Q: What does phonons alone in r2SCAN, at 300 K give for trigonal V2CH (#164)?
A: The r2SCAN electron mean free path at 300 K is 8.1 nm.

Q: What does phonons alone in r2SCAN, at 300 K give for cubic GaMgLi2 (#216)?
A: The r2SCAN electron mean free path at 300 K is 13.8 nm.

Q: What does phonons alone in r2SCAN, at 300 K give for Mg2HfB6 (Cmmm)?
A: The r2SCAN electron mean free path at 300 K is 18.8 nm.

Task: estimate the phonons alone in r2SCAN, at 300 K result for tetragonal TlPd5As (#123).
Answer: r2SCAN electron mean free path at 300 K 26.6 nm

Q: What does phonons alone in r2SCAN, at 300 K give for orthorhombic ZnPt4Si3 (#31)?
A: The r2SCAN electron mean free path at 300 K is 7.9 nm.

Q: What does phonons alone in r2SCAN, at 300 K give for rhombohedral Sc2NS (#166)?
A: The r2SCAN electron mean free path at 300 K is 6.0 nm.

Q: What does phonons alone in r2SCAN, at 300 K give for hexagonal SrC6F (#194)?
A: The r2SCAN electron mean free path at 300 K is 18.4 nm.

Task: estimate the phonons alone in r2SCAN, at 300 K result for Ti6Os5Hg (P4/mmm).
Answer: r2SCAN electron mean free path at 300 K 19.4 nm

Task: estimate the phonons alone in r2SCAN, at 300 K result for tetragonal Bi2AgSm (#129).
Answer: r2SCAN electron mean free path at 300 K 10.0 nm

Q: What does phonons alone in r2SCAN, at 300 K give for tetragonal WTaNaKO6 (#100)?
A: The r2SCAN electron mean free path at 300 K is 11.9 nm.

Q: What does phonons alone in r2SCAN, at 300 K give for rhombohedral Ti4GeB4N (#166)?
A: The r2SCAN electron mean free path at 300 K is 11.3 nm.

Task: estimate the phonons alone in r2SCAN, at 300 K result for rhombohedral Hf3B2C2 (#166).
Answer: r2SCAN electron mean free path at 300 K 18.1 nm

Q: What does phonons alone in r2SCAN, at 300 K give for orthorhombic NiCaGe2 (#63)?
A: The r2SCAN electron mean free path at 300 K is 6.4 nm.

Q: What does phonons alone in r2SCAN, at 300 K give for tetragonal Au2NaK2 (#136)?
A: The r2SCAN electron mean free path at 300 K is 10.1 nm.

Task: estimate the phonons alone in r2SCAN, at 300 K result for rock-salt HfN (Fm-3m).
Answer: r2SCAN electron mean free path at 300 K 4.4 nm

Task: estimate the phonons alone in r2SCAN, at 300 K result for orthorhombic Ni2TaTeSe (#62).
Answer: r2SCAN electron mean free path at 300 K 3.4 nm